DFT results

DFT-r2SCAN predicts that a phosphorus substitutional on aluminum (PAl) in alpha-aluminium oxide (charge +2, atom: Al with 6 O at 1.81 to 2.24 Å, 3.6 Å from the defect) has a net Bader charge on Al in the ground state of 2.51 e and an Al Bader charge variation ΔQ with respect to the perfect lattice of 0.00 e.
r2SCAN+rVV10 gives the band of the As-H stretch of AsH2 bonded to Ge (2 modes per cell) at the reacting site after the step AsH3(g) → AsH2* + H* (at two bonded surface atoms (bare Ge and bare Ge)) on (110)-oriented germanium with hydrogen surface termination outside the reaction site (1.4 nm² cell) (remark: the product may have lower forms) an average bond length for the stretching mode of 1.520 Å and a longitudinal Cartesian force constant between the bonded atoms of 16.8 eV/Å².
DFT-HSE06 gives V_O in W(110)/a-HfO2/W(110) (7.4 Å from the electrode's outer plane at interface 1, in the amorphous HfO2, at a site bonded to 3 Hf, 8.8×10¹³ per cm²) (remark: one site in one model; only metastable here; includes a wider rearrangement of the stack; a lone defect's would differ; not checked against measurements) a formation energy with E_F at the electrode Fermi level, relative to O2 molecules of 5.64 eV, an energy to transfer this site's O into an inner interstitial site of the electrode (negative if energetically favourable) of 6.16 eV and an interface segregation energy of O from this site, nearer interface (negative if favourable) of 1.27 eV.
PBE0-D3(BJ)//ωB97X-D3(BJ) gives ion-pair production in the gas phase (e + IrOBr2 → IrBr2⁺ + O⁻ + e) (remark: not checked against measurements; a ground state's spin is unsure) a minimum energy thermochemically required for the reaction at 0 K of 12.35 eV.
DFT-r2SCAN predicts that an In atom (bonded to 5 O; 3.40 Å from the defect) at an O vacancy holding one H (charge +1; as H on metal; the missing O was bonded to 1 In and 2 Ga; nearest metals Ga at 1.8 Å, Ga at 2.2 Å, In at 2.3 Å, In at 3.2 Å and Ga at 3.2 Å) in amorphous indium gallium oxide with an atomic In:Ga ratio of 3:1 (remark: not checked against measurements; a learned potential made the glass; without the cell's charged background, about 0.2 eV higher per unit of positive charge; with the core hole its sign may differ) has an initial-state ΔBE(In 1s) vs. the In mean in the defect-free film of -0.34 eV and an initial-state In 1s core-level shift (CLS) from the same atom's binding energy in the pristine structure of 0.02 eV.
HSE06-D3(BJ)//r2SCAN+rVV10 predicts that Mo(CO)6 adsorbed on a full inhibitor layer of 2,2,6,6-tetramethyl-3,5-heptanedione (enol) (bound by Hthd + OH* → C11H19O2* + H2O; 1.4 per nm²), less one molecule per cell, on amorphous SiO2 with 4.1 OH per nm² (1.45 nm² cell) (remark: not checked against measurements; one patch of a glass that a learned potential made; the slab has a lower form) has a molecular ΔE_ads (negative for binding) of -0.92 eV.
DD-PBE0 + transition-state theory with r2SCAN prefactors gives vacant O site in amorphous In–Ga–Zn oxide (In:Ga:Zn = 2:1:1) (171-atom sample no. 1) (remark: a learned potential made the glass; not checked against measurements; corrected for the glass's own relaxation) a common logarithm of the defect's effective diffusion coefficient in cm² s⁻¹, 100 °C, E_F = E_C, trapping at charge 0 included of -23.7, a common logarithm of the defect's effective diffusion coefficient in cm² s⁻¹, 200 °C, E_F = E_C, trapping at charge 0 included of -18.5, a common logarithm of the defect's effective diffusion coefficient in cm² s⁻¹, 300 °C, E_F = E_C, trapping at charge 0 included of -15.1 and a common logarithm of the defect's effective diffusion coefficient in cm² s⁻¹, 400 °C, E_F = E_C, trapping at charge 0 included of -12.7.
RPBE//rev-vdW-DF2 gives HCHO on a C54 TiSi2(131) surface terminated by both Si and Ti atoms (indexed with a < b < c) (remark: the same calculation in rev-vdW-DF2 missed its lab check) an adsorption energy (negative values indicate binding) of -1.66 eV and a formation energy w.r.t. CH4(g) + H2O(g) + H2(g) of 0.71 eV.
r2SCAN+rVV10 predicts that Rh2 adsorbed on single-layer 1T-HfS2 (lowest form found, including any reaction with the surface) (remark: it reacts with the surface, and a lower structure may well be missing) has a shortest Rh-Rh internuclear distance in the cluster of 2.65 Å, a nearest-neighbour distance to surface S of 2.25 Å, an overall charge state of the cluster from Bader charge analysis of -0.23 e, a Hirshfeld net spin population N↑ − N↓ of the cluster of 0.0 Bohr magnetons and an E_adh (vs. isolated cluster at its as-adsorbed geometry, positive if bound) of 7.73 eV.
DFT-HSE06 predicts that N on O's site in hexagonal La2O3 (space group P-3m1) (in its lowest form at each charge) (remark: not checked against measurements) has a lowest principal elastic dipole moment at charge -1 and E_F = E_v (positive sign: defect expands the lattice) of 1.1 eV, an elastic dipole P_mid (intermediate eigenvalue, positive for outward expansion of the crystal), charge -1, E_F = VBM of 4.5 eV and a largest eigenvalue of the defect force-dipole tensor at charge -1, with the Fermi level at the valence band edge (positive when the defect expands the lattice) of 4.5 eV.
PBE0-D3(BJ) gives the gas-phase reaction Hf(OMe)4 → HfH(OMe)3 + HCHO (remark: not checked against measurements) a ΔH_298K for the reaction of 252.3 kJ/mol and an entropy of reaction at 298 K and 1 bar of 158 J/(mol K).
DD-r2SCAN gives the nitrogen interstitial (N_{i}) in monoclinic hafnium dioxide (space group P2_1/c) (net spin 1 μB at charge -2 and 0 μB at charge -3) (remark: one charge is never the lowest (negative U); the same atoms are lower as another defect; such values missed their lab check) a PL FWHM (0 K, electron capture, initial charge -2) of 0.46 eV.
LAK on r2SCAN geometries gives an O atom (bonded to 1 Ga and 3 Zn at 1.86 to 2.21 Å) in amorphous gallium zinc oxide with an atomic Ga:Zn ratio of 1:2 (defect-free, quenched sample 2) (remark: such values missed their lab check; a learned potential made the glass) a ¹⁷O C_Q of 1.77 MHz.
r2SCAN + Boltzmann transport with a constant relaxation time gives A15 Nb3Sb (r2SCAN structure) (remark: this method missed its lab check on Hall coefficients for a constant mean free path; the mean Hall coefficient's sign depends on the scattering that is assumed) a low-field ordinary Hall constant at 295 K (positive if hole-like) of -1.69 ×10⁻¹⁰ m³/C.
harmonic transition-state theory on rev-vdW-DF2 gives CH3N(CH3)CH2CH(CH2)O(a) → CH3N(CH3)CH2CHCH2(a) + O(a) on the Al-terminated (001) face of θ-CuAl2 (remark: this method missed its lab check on barriers; the surface itself rearranges) a log10 k_fwd (s⁻¹) at 200 °C of 10.1, a log10 k_fwd (s⁻¹) at 300 °C of 10.7 and a log10 k_fwd (s⁻¹) at 400 °C of 11.1.
r2SCAN-D4//ωB97X-D3(BJ) predicts that the gas-phase ion-pair formation e⁻ + EtC≡CEt → CH3CH2CCCH2⁺ + CH3⁻ + e⁻ (parent molecule: 3-hexyne) (remark: not checked against measurements) has a minimum energy thermochemically required for the reaction at 0 K of 10.72 eV.
harmonic transition-state theory on r2SCAN+rVV10//rev-vdW-DF2 gives the dissociation of Mo(NH2)Cl4* into MoCl4* and NH2* on Mo/N-terminated β-Mo2N(001) (remark: the same calculation in rev-vdW-DF2 missed its lab check on barriers; may include the slab's own magnetism) a log10 k_fwd (s⁻¹) at 200 °C of 1.2, a log10 k_fwd (s⁻¹) at 300 °C of 3.3, a log10 k_fwd (s⁻¹) at 400 °C of 4.7 and a log₁₀(k_−1/s⁻¹), reverse step, per site with θ = 1 for each reacting adsorbate, T = 300 °C of -0.3.
RPBE//rev-vdW-DF2 predicts that the formation of adsorbed atomic Al and adsorbed N(CH3)3 from Al(N(CH3)3)* on Rh(111) (remark: this method puts whole depositions too far uphill) has a reaction energy with each species adsorbed separately of 0.90 eV.
RPBE predicts that interstitial carbon impurity at the Σ17 asymmetric grain boundary (1 -5 5)/(-7 -1 1) in body-centred cubic molybdenum, misorientation angle 61.9° (site ranked 48 of 64 from the most stable by a learned potential, 0.71 solute atoms per nm²) (remark: not checked against measurements) has a segregation energy, E_seg = E(segregated) − E(most stable site in bulk Mo) of -0.44 eV.
scalar-relativistic CCSD(T) gives an isolated pair of neutral Br and Ta atoms (lowest electronic state found, head-on collision, by centre-of-mass energy) (remark: not checked against measurements; lacks spin-orbit coupling, which matters here; less sure, as one determinant describes the pair poorly) a turning-point distance for a collision energy of 1 eV of 1.860 Å, a turning-point distance for a collision energy of 3 eV of 1.792 Å and a turning-point distance for a collision energy of 10 eV of 1.643 Å.
ωB97M-V/C-PCM//B3LYP-D4 gives aqueous-phase scission of the gallium–antimony bond in Ga(OH)2(H2O)-SbH2 (a molecular model for GaSb) by the OH⁻ ion (3 further explicit waters, etchant at 1 mol/L, hydrolysis) (remark: this method missed its lab check; includes the metal's uptake of water; the metal may hold too few waters) a relative Gibbs energy of the pre-reactive complex (25 °C, separated reactants as zero) of -69.5 kJ/mol, a Gibbs free energy of the first transition state (Ga-O bond formation and Ga-Sb bond cleavage) relative to the separated reactants at 25 °C of 2.2 kJ/mol, a Gibbs energy of the intermediate relative to the separated reactants (with the bond broken and no new group other than water on the metal, 25 °C) of -8.9 kJ/mol, a Gibbs free energy of the second transition state (H transfer) relative to the separated reactants at 25 °C of 5.4 kJ/mol and a relative Gibbs energy of the post-reaction complex (25 °C, separated reactants as zero) of -49.9 kJ/mol.
r2SCAN-D4//PBE0-D3(BJ) predicts that the gas-phase reaction Zr(NCO)(OMe)3 → Zr(OMe)3 + NCO (remark: not checked against measurements) has a bond dissociation enthalpy (BDE) at 298 K of 492.7 kJ/mol.
DFT-HSE06 gives SnMo6Se8 Chevrel phase (r2SCAN structure) a specific Sharvin conductance, (0001) plane of 0.124 ×10¹⁵ S/m², a specific Sharvin conductance, (10-10) plane of 0.101 ×10¹⁵ S/m², a specific Sharvin conductance, (11-20) plane of 0.101 ×10¹⁵ S/m² and a specific Sharvin conductance, (10-11) plane of 0.110 ×10¹⁵ S/m².
r2SCAN+rVV10//rev-vdW-DF2 gives CH3CH2CH2CH3 adsorbed on the Ir (111) facet (remark: the same calculation in rev-vdW-DF2 missed its lab check on binding energies) an adsorption Gibbs free energy ΔG_ads(T, p) at T = 200 °C and p = 10 Pa, harmonic approximation of 0.42 eV, an adsorption Gibbs free energy ΔG_ads(T, p) at T = 300 °C and p = 10 Pa, harmonic approximation of 0.65 eV and an adsorption Gibbs free energy ΔG_ads(T, p) at T = 400 °C and p = 10 Pa, harmonic approximation of 0.88 eV.